Computed values

At the PBEsol level, a neutral Nb vacancy (next to 4 Nb and 4 W) in Nb3WMo2 in Cmmm (24-atom cell, from the pure elements) shows a formation energy of 3.73 eV.

At the GAM level, the V_Ta[0] defect (8-fold site) in TaRu2RhAl2 in P4mm, tetragonal (pure-element reservoirs, 48-atom supercell) (remark: doubtful: it includes the strain energy of another functional's geometry) shows a formation energy of 4.65 eV.

According to HSE06, Sb substituting for Se (site 2 of 2) in LaLuCu2O2Se2 in P4mm (1 in 8) (remark: doubtful: it includes the strain energy of another functional's geometry) has a substitution energy of 2.42 eV.

According to PBEsol, the H_i[0] defect in Cs3SO4F in P-43m, cubic (pure-element reservoirs, 36-atom supercell) has a formation energy of 2.48 eV.

At the v2-sregTM level, NiAs-type PtSn shows a density of states within about 0.4 eV of the Fermi level of 0.371 states/eV per atom.

At the r2SCAN level, CoGe in R-3m, rhombohedral shows a magnetic moment of 0.46 μB/atom.

At the HSE06 level, a neutral Ta-on-V antisite in Ta2V3W in R-3m (24-atom cell) shows a density of states within about 0.4 eV of the Fermi level of 0.425 states/eV per atom.

At the WC+SOC level, HfZr2Ag in P4/mmm, tetragonal shows a density of states within about 0.2 eV of the Fermi level of 0.777 states/eV per atom.

At the MACE-MPA-0 (machine-learned potential) level, ScNi2Pt3 in Cmmm, orthorhombic (remark: doubtful: the cell and its end members may not have kept one structure) shows an energy of mixing from ScNi5 and ScPt5 in the P6/mmm structure of -96.72 meV/atom.

According to r2SCAN, the AuCu3-type YTl3 (111) surface (5.4 Å slab) has a work function of 3.54 eV.

According to PBEsol+DMFT, the Ti2Mo (001) surface in I4/mmm, tetragonal (4.7 Å slab) has a largest lasting moment of a d shell in the paramagnet of 0.165 μB, a largest instantaneous moment of a d shell of 1.748 μB and a mass enhancement of the quasiparticles of 1.175.

At the r2SCAN+SOC level, the V_Sb[0] defect (4-fold site) in Ba2ScPd4Sb3 in P-4m2, tetragonal (30 atoms/cell) shows a density of states within about 0.4 eV of the Fermi level of 0.606 states/eV per atom.